Calculated properties

ReAu3Cu in No. 15, (100) plane strained biaxially by -3%, remaining dimensions unchanged / GGA-PBEsol / ⟨d_NN⟩: 2.663 Å / shortest center-to-vertex distance in the Cu coordination polyhedron: 2.643 Å / distance from copper to the furthest atom in its first coordination sphere: 2.943 Å
Li3CeSb2 in No. 164, sheared by +1.2% between the [11-20] and [1-100] axes / GGA-PBEsol / ⟨d_NN⟩: 2.805 Å / shortest center-to-vertex distance in the Li coordination polyhedron: 2.706 Å / distance from lithium to the furthest atom in its first coordination sphere: 3.184 Å
CuAgC4N6 in No. 38, (001) plane strained biaxially by +2%, remaining dimensions unchanged / r²SCAN / ⟨d_NN⟩: 1.313 Å / shortest center-to-vertex distance in the Ag coordination polyhedron: 2.031 Å / distance from silver to the furthest atom in its first coordination sphere: 2.032 Å
TaHf7N4 in P3m1, +1.6% biaxial strain in the (0001) plane, other dimensions held / r²SCAN / ⟨d_NN⟩: 2.265 Å / shortest center-to-vertex distance in the N coordination polyhedron: 2.229 Å / distance from nitrogen to the furthest atom in its first coordination sphere: 2.290 Å
CdSnSTe in No. 160, lattice fixed to that of PbSnSTe / r²SCAN / ⟨d_NN⟩: 2.856 Å / average nearest-neighbor distance at the 6-coordinate Cd site: 3.104 Å
V2Cr3 in No. 139, (001) plane strained biaxially by -3%, remaining dimensions unchanged / r²SCAN / ⟨d_NN⟩: 2.418 Å / shortest center-to-vertex distance in the V coordination polyhedron: 2.441 Å / distance from vanadium to the furthest atom in its first coordination sphere: 2.879 Å
LaTaO4 in Cmc21, +0.75% shear strain between [001] and [100] / HSE / ⟨d_NN⟩: 2.020 Å / shortest center-to-vertex distance in the O coordination polyhedron: 1.901 Å / distance from oxygen to the furthest atom in its first coordination sphere: 2.081 Å
In2Si2O7 in C2/m, +1.6% uniaxial strain along [001], other dimensions held / HSE / ⟨d_NN⟩: 1.721 Å / shortest center-to-vertex distance in the Si coordination polyhedron: 1.614 Å / distance from silicon to the furthest atom in its first coordination sphere: 1.640 Å
ordered Zr0.25Ti0.75Se3 in No. 8, +1% axial strain along [100] at fixed cross-section / HSE06+D3 / ⟨d_NN⟩: 2.455 Å / shortest center-to-vertex distance in the Zr coordination polyhedron: 2.674 Å / distance from zirconium to the furthest atom in its first coordination sphere: 2.891 Å
Mo5Sn in No. 65, lattice fixed to that of Ta5Sn / r²SCAN / ⟨d_NN⟩: 2.823 Å / mean radius of the first coordination shell around the molybdenum site: 3.046 Å
Nb3Ru5Ir4 in No. 47, lattice fixed to that of Nb3Ru5Co4 / r²SCAN / ⟨d_NN⟩: 2.649 Å / average nearest-neighbor distance at the 12-coordinate Ir site: 2.662 Å
body-centered cubic argon / HSE06+D3 (remark: doubtful: two programs disagree under rVV10) / ⟨d_NN⟩: 3.830 Å / a: 4.422 Å / minimum distance from Ar to any other atom: 3.830 Å
Ga7N2P5 in I-4m2, +2.25% uniaxial strain along [001], other dimensions held / r²SCAN / ⟨d_NN⟩: 2.232 Å / shortest center-to-vertex distance in the N coordination polyhedron: 2.099 Å / distance from nitrogen to the furthest atom in its first coordination sphere: 2.100 Å
BaCa2GaO4F in I4/mcm, on the lattice of BaSr2GaO4F / HSE / ⟨d_NN⟩: 2.185 Å / average nearest-neighbor distance at the 8-coordinate Ca site: 2.590 Å
C6H10S2 in P21/c, +1.5% biaxial strain in the (001) plane, other dimensions held / HSE06+D3 / ⟨d_NN⟩: 1.169 Å / shortest center-to-vertex distance in the C coordination polyhedron: 1.082 Å / distance from carbon to the furthest atom in its first coordination sphere: 1.096 Å
Co3Ni3Ge2Si4 in No. 6, sheared by +1.12% between the [100] and [010] axes / r²SCAN / ⟨d_NN⟩: 2.310 Å / shortest center-to-vertex distance in the Ni coordination polyhedron: 2.307 Å / distance from nickel to the furthest atom in its first coordination sphere: 2.978 Å
Zr4AuC2As in No. 187, lattice fixed to that of Ti4AuC2As / r²SCAN / ⟨d_NN⟩: 2.313 Å / average nearest-neighbor distance at the 3-coordinate Zr site: 2.198 Å
LaHgSbS in No. 166, (0001) plane strained biaxially by -3.6%, remaining dimensions unchanged / r²SCAN / ⟨d_NN⟩: 2.781 Å / shortest center-to-vertex distance in the S coordination polyhedron: 2.770 Å / distance from sulfur to the furthest atom in its first coordination sphere: 2.905 Å
Au3AgSn3 in No. 8, lattice fixed to that of Ni3AgSn3 / GGA-PBEsol / ⟨d_NN⟩: 2.549 Å / mean radius of the first coordination shell around the gold site: 2.677 Å
Zr2PbP in P63/mmc, -1.5% biaxial strain in the (10-10) plane, other dimensions held / r²SCAN / ⟨d_NN⟩: 2.674 Å / shortest center-to-vertex distance in the Pb coordination polyhedron: 3.062 Å / distance from lead to the furthest atom in its first coordination sphere: 3.063 Å
ordered SnSe0.5Te0.5, 2D slab, +2.4% in-plane biaxial strain / HSE / ⟨d_NN⟩: 2.799 Å / distance between the outermost atomic planes: 9.407 Å / shortest center-to-vertex distance in the Se coordination polyhedron: 2.709 Å / distance from selenium to the furthest atom in its first coordination sphere: 2.858 Å
1T-Nb2CS2 in P-3m1, +0.75% shear strain between [1-100] and [0001] / r²SCAN+D3(BJ) / ⟨d_NN⟩: 2.334 Å / shortest center-to-vertex distance in the C coordination polyhedron: 2.232 Å / distance from carbon to the furthest atom in its first coordination sphere: 2.233 Å
ScGeNO2 in No. 74, lattice fixed to that of ScTiNO2 / HSE / ⟨d_NN⟩: 1.982 Å / average nearest-neighbor distance at the 6-coordinate Ge site: 1.960 Å
GeIn4STe6 in No. 164, lattice fixed to that of GeBi4STe6 / r²SCAN+rVV10 / ⟨d_NN⟩: 2.918 Å / average nearest-neighbor distance at the 6-coordinate In site: 2.998 Å